NbIrAgPt (space group Pmmm)
functional: HSE03
theoretical band gap: 0.0 eV

monoclinic SnGe3STe3 (space group Pm)
functional: N12
remark: doubtful: the gap is so narrow that the bands may be crossed or inverted
theoretical band gap: 0.1 eV